Calculated properties

[transition-state theory on HSE06-D3(BJ)//r2SCAN+rVV10] amorphous SiO2 film surface with an areal OH density of 4.1/nm², reaction Mo(MeCp)(CO)2(NO) → Mo(MeCp)(CO)(NO)* + CO (Mo(MeCp)(CO)2(NO) = dicarbonyl(methylcyclopentadienyl)(nitrosyl)molybdenum) at a full inhibitor layer of bis(dimethylamino)dimethylsilane (bound by SiMe2(NMe2)2 + H* → SiC4H12N* + C2H7N; 2.1 per nm²), less one molecule per cell,, 10 Pa gas pressure, 1.45 nm² cell (remark: not checked against measurements; one patch of a glass that a learned potential made; the reference layer relaxed to a lower form; the slab has a lower form; with estimated vibrations): log10 of the net rate per site in s⁻¹, ignoring competing reactions (150 °C) = -17.8, log10 of the net rate per site in s⁻¹, ignoring competing reactions (250 °C) = -14.8, log10 of the net rate per site in s⁻¹, ignoring competing reactions (350 °C) = -12.7
[transition-state theory on optB88-vdW//r2SCAN+rVV10] amorphous HfO2 with 6.7 OH per nm², reaction O-H* + HfCl4 → O-HfCl3* + HCl at a full inhibitor layer of 1,2,4-triazole (bound by triazole + OH* → C2H2N3* + H2O; 4.2 per nm²), less one molecule per cell,, 1.19 nm² cell, gas at 10 Pa (remark: not checked against measurements; an unconfirmed saddle; one patch of a glass that a learned potential made; other bonds change too; with estimated vibrations): log10 of the net rate per site in s⁻¹, ignoring competing reactions (150 °C) = -0.5, log10 of the net rate per site in s⁻¹, ignoring competing reactions (250 °C) = 1.8, log10 of the net rate per site in s⁻¹, ignoring competing reactions (350 °C) = 1.7